Simulation summary

When the (111) surface of In4PbBi3 (I4/mcm, No. 140) is calculated with r2SCAN+rVV10, the surface energy is 0.51 J/m².
When Gd3AlTa12O36 (Cm) is calculated with r²SCAN, the shear modulus is 82 GPa and the Young's modulus is 203 GPa.
When a neutral V_Se center in CuZnGaSe3 (Cm, No. 8) (Se-rich limit) is calculated with HSE06, the formation energy is 2.72 eV.
When ordered Hg0.25Zn0.75Se (P-43m, No. 215) is calculated with HSE06 with spin-orbit coupling where it matters, averaged at 300 K, over all directions, the mean hole mass in HSE06 is 0.70 mₑ.
When the (201) surface of PbB2Se4 (I422) is calculated with r²SCAN, the surface energy is 0.21 J/m².
When Cu2GaAlTe4 (I-42m, No. 121) is calculated with r2SCAN+rVV10, the bulk modulus is 59 GPa.
We ran r²SCAN on V2SiC (P63/mmc, No. 194) and found that its bulk modulus is 220 GPa.
When AlGeTe (R-3m) is calculated with r2SCAN+rVV10, the formation energy is -0.33 eV per atom.
We ran r2SCAN0 on Ca23MgZr4O32 (Cmmm, No. 65) and found that its net magnetic moment is 0.00 μB per atom.
We ran r2SCAN+U on a neutral V_W center in double perovskite Ca2NiWO6 and found that its change of the net moment by a vacancy is 0.00 μB.
We ran r²SCAN on BaPdAl4 (Pmma) and found that its density is 4.43 g/cm³, its energy above competing phases is 32 meV/atom, its cohesive energy is 3.90 eV/atom and its states at Fermi level is 0.26 per eV per atom.
When the (170) surface of CaCuIn2 (Cmcm, No. 63) is calculated with GGA-PBEsol, the surface energy is 0.83 J/m².
When sodium orthotitanate (Cmcm, No. 63) is calculated with HSE06, the computed band gap is 4.87 eV.
When Mg5Pt3 (P63/mcm, No. 193) is calculated with r²SCAN, the surface energy of the lowest termination of the easiest face is 0.80 J/m².
When Ga2(SO4)(TeO3)(OH)2 (P21/m) is calculated with G₀W₀@r2SCAN, the computed band gap by G0W0 is 7.18 eV.
We ran r²SCAN on ScW7Mo24 (Fm-3m, No. 225) and found that its shear modulus is 130 GPa and its Young's modulus is 336 GPa.
We ran r2SCANh on Ag4Ga3Rh(SO4)8 (C2/m) and found that its volume is 12.3 Å³ per atom.
When Mg2Pd3Au (P21/m) is calculated with r2SCAN+rVV10, the volume is 15.5 Å³ per atom.
When the (10-12) surface of Ag2P3O9 (P63/mcm, No. 193) is calculated with r²SCAN, the work function is 8.04 eV.
When a neutral V_O center in calcite-type gallium orthoborate (O-rich limit) is calculated with HSE06, the formation energy is 6.21 eV.
We ran r2SCAN+rVV10 on the (001) surface of Hg(C5H3N6)2·2H2O (P21/c, No. 14) and found that its surface energy is 0.18 J/m².
We ran r²SCAN on Ir32In15SiB32 (C2/m, No. 12) and found that its net magnetic moment is 0.00 μB per atom.
When Ba2BiInSe5 (Cmc21) is calculated with r2SCAN+rVV10, the computed band gap is 1.41 eV. In the lab, it shows a band gap of 1.4 eV.
We ran r2SCAN+rVV10, without spin-orbit coupling, at 300 K on RaGaAlSe4 (P4/nbm, No. 125) and found that its density-of-states mass of the electrons is 0.35 mₑ and its density-of-states mass of the holes is 2.25 mₑ.